DFT results

* monoclinic Os2O2BrCl3 in C2, no. 5: LDA alloy formation enthalpy from the Immm parent compounds OsOCl2 and OsOBr2 4.280 meV atom⁻¹